First-principles data

compound & symmetry & case & method & remark & net moment [μB per atom] \\
\hline
CoPtAl₂ & P4/mmm, No. 123 & (110) surface plane, 8.5 Å thick layer & PBE & - & 0.02 \\
L11 CoPt & R-3m & (11-20) surface, 8.0 Å film & PBEsol & - & 1.14 \\
FeRh & - & film with its surfaces parallel to the (110) planes, roughly 8 angstroms thick & PBE & - & 2.07 \\
tetragonal FeTe & P4/nmm & sheet, 2 layers & LDA & - & 1.00 \\
CoRuGeSi & P4mm, No. 99 & (110) surface plane, 6.6 Å thick layer & PBEsol & - & 0.14 \\
Fe & - & film with its surfaces parallel to the (0001) planes, ca. 10 Å thick, outermost iron exchanged for cobalt & PBE & doubtful & 0.71 \\
CrMnAs2 & - & (010) film, about 12 Å thick (on the ordered crystal's own axes), with Fe for the outermost Cr & revPBE & - & 0.94 \\
CoAg & - & (11-20) film, about 8 Å thick ({110} on the underlying cubic axes), with Rh for the outermost Ag & LDA & - & 1.08 \\
KCrAs2S7 & C2 & - & PBEsol & - & 0.27 \\
NiFe & C2/m & (100) surface, 12.2 Å film & r2SCAN & - & 1.75 \\
MnFe2 & Fmmm & - & PBEsol & - & 1.63 \\
Fe3Sn & P63/mmc & (0001) surface, 8.5 Å film & WC & - & 1.75 \\
ScFeCl6 & - & sheet & PBE & - & 0.62 \\
D03-ordered Fe₃Al & - & (110) surface plane, 6.0 Å thick layer & PBEsol & - & 1.67 \\
Mn2AlB2 MAB phase & Cmmm & - & TPSS & - & 0.18 \\
alpha-TiCl₃ & - & - & LDA & - & 0.25 \\